Calculated properties

interstitial H in a non-crystalline In-Ga-Zn mixed oxide (In:Ga:Zn = 4:1:1 by moles of metal), sample-averaged / DD-PBE0 (remark: a learned potential made the glass; the activation energy is too high, to judge by measurements) / activation energy for long-range migration out of the deepest trap site, charge +1 1.42 eV
an O vacancy in amorphous In-Ga-Zn oxide (In:Ga:Zn = 2:1:3), 162-atom sample no. 5 / DD-PBE0 (remark: a learned potential made the glass; not checked against measurements) / activation energy for long-range migration out of the deepest trap site, charge +2 1.37 eV
hydrogen interstitial in low-density a-InGaZnO4 with a density of 4.75 g cm⁻³, S7 (168-atom structural model) / HISS (remark: a learned potential made the glass; the activation energy is too high, to judge by measurements) / activation energy for long-range migration out of the deepest trap site, charge +1 1.70 eV
missing oxygen atom in amorphous In-Ga-Zn oxide with In, Ga and Zn in the atomic ratio 1:2:1, S4 (171-atom structural model) / r2SCAN meta-GGA (remark: a learned potential made the glass; not checked against measurements; corrected for the glass's own relaxation) / activation energy for long-range migration out of the deepest trap site, charge +2 1.82 eV
missing oxygen atom in amorphous In-Ga-Zn oxide with In, Ga and Zn in the atomic ratio 1:1:2, S3 (162-atom structural model) / r2SCAN meta-GGA (remark: a learned potential made the glass; not checked against measurements) / activation energy for long-range migration out of the deepest trap site, charge +2 1.45 eV
hydrogen interstitial (H_i) in amorphous Ga-Zn oxide with Ga:Zn = 1:2, S3 (156-atom structural model) / r2SCAN meta-GGA (remark: a learned potential made the glass; the activation energy is too high, to judge by measurements) / activation energy for long-range migration out of the deepest trap site, charge +1 1.48 eV
V_O defect in amorphous Ga-Zn oxide, Ga/Zn = 1/5, S3 (150-atom structural model) / HSE06 (relaxed in HSE06) (remark: a learned potential made the glass; not checked against measurements) / activation energy for long-range migration out of the deepest trap site, charge +2 1.73 eV
interstitial H in a non-crystalline In-Ga-Zn mixed oxide (In:Ga:Zn = 1:4:1 by moles of metal), sample-averaged / HISS (remark: a learned potential made the glass; the activation energy is too high, to judge by measurements) / activation energy for long-range migration out of the deepest trap site, charge +1 1.59 eV
interstitial H in amorphous Ga-Zn oxide (Ga:Zn = 2:1), 168-atom sample no. 7 / HSE06 hybrid DFT (remark: a learned potential made the glass; the activation energy is too high, to judge by measurements) / activation energy for long-range migration out of the deepest trap site, charge +1 1.29 eV
V_O defect in amorphous In-Ga oxide, In/Ga = 1/2, S1 (180-atom structural model) / DD-PBE0 (remark: a learned potential made the glass; not checked against measurements; a lower path may be missing) / activation energy for long-range migration out of the deepest trap site, charge +2 1.49 eV
V_O defect in amorphous In-Zn oxide, In/Zn = 1/1, S5 (162-atom structural model) / HSE06 hybrid DFT (remark: a learned potential made the glass; not checked against measurements; corrected for the glass's own relaxation) / activation energy for long-range migration out of the deepest trap site, charge +2 1.18 eV
missing oxygen atom in amorphous In-Ga-Zn oxide with In, Ga and Zn in the atomic ratio 5:1:3, S1 (168-atom structural model) / HISS (remark: a learned potential made the glass; not checked against measurements; a lower path may be missing) / activation energy for long-range migration out of the deepest trap site, charge +2 1.38 eV
V_O defect in amorphous Ga-Zn oxide, Ga/Zn = 1/1, S7 (162-atom structural model) / HSE06 (relaxed in HSE06) (remark: a learned potential made the glass; not checked against measurements) / activation energy for long-range migration out of the deepest trap site, charge +2 1.82 eV
hydrogen interstitial (H_i) in amorphous In-Ga oxide with In:Ga = 1:5, S7 (180-atom structural model) / HSE06 hybrid DFT (remark: a learned potential made the glass; the activation energy is too high, to judge by measurements) / activation energy for long-range migration out of the deepest trap site, charge +1 1.38 eV
interstitial H in a non-crystalline In-Sn-Zn mixed oxide (In:Sn:Zn = 3:1:2 by moles of metal), S4 (145-atom structural model) / HSE06 hybrid DFT (remark: a learned potential made the glass; the activation energy is too high, to judge by measurements) / activation energy for long-range migration out of the deepest trap site, charge +1 1.13 eV
hydrogen interstitial (H_i) in amorphous In-Ga oxide with In:Ga = 2:1, S4 (180-atom structural model) / DD-PBE0 (remark: a learned potential made the glass; the activation energy is too high, to judge by measurements) / activation energy for long-range migration out of the deepest trap site, charge +1 1.28 eV
missing oxygen atom in amorphous In-Ga-Zn oxide with In, Ga and Zn in the atomic ratio 1:1:4, S4 (156-atom structural model) / HSE06 (relaxed in HSE06) (remark: a learned potential made the glass; not checked against measurements; the highest saddle's energy is only estimated) / activation energy for long-range migration out of the deepest trap site, charge +2 1.61 eV
V_O defect in amorphous In-Zn oxide, In/Zn = 1/5, S1 (150-atom structural model) / DD-PBE0 (remark: a learned potential made the glass; not checked against measurements; corrected for the glass's own relaxation) / activation energy for long-range migration out of the deepest trap site, charge +2 1.16 eV
H interstitial in amorphous In2O3, S1 (180-atom structural model) / HSE06 hybrid DFT (remark: a learned potential made the glass; the activation energy is too high, to judge by measurements) / activation energy for long-range migration out of the deepest trap site, charge +1 1.19 eV
hydrogen interstitial (H_i) in amorphous In-W oxide with In:W = 14:1, S1 (156-atom structural model) / r2SCAN meta-GGA (remark: a learned potential made the glass; the activation energy is too high, to judge by measurements) / activation energy for long-range migration out of the deepest trap site, charge +1 1.46 eV
an O vacancy in amorphous In-Ga-Zn oxide (In:Ga:Zn = 2:1:1), 171-atom sample no. 5 / HISS (remark: a learned potential made the glass; not checked against measurements) / activation energy for long-range migration out of the deepest trap site, charge +2 1.65 eV
interstitial H in a non-crystalline In-Ga-Zn mixed oxide (In:Ga:Zn = 2:2:1 by moles of metal), S5 (168-atom structural model) / r2SCAN meta-GGA (remark: a learned potential made the glass; the activation energy is too high, to judge by measurements) / activation energy for long-range migration out of the deepest trap site, charge +1 1.33 eV
missing oxygen atom in amorphous In-Ga-Zn oxide with In, Ga and Zn in the atomic ratio 1:3:6, S4 (154-atom structural model) / HSE06 hybrid DFT (remark: a learned potential made the glass; not checked against measurements; corrected for the glass's own relaxation) / activation energy for long-range migration out of the deepest trap site, charge +2 1.18 eV
an O vacancy in amorphous In-Ga-Zn oxide (In:Ga:Zn = 3:1:1), 168-atom sample no. 3 / r2SCAN meta-GGA (remark: a learned potential made the glass; not checked against measurements) / activation energy for long-range migration out of the deepest trap site, charge +2 1.32 eV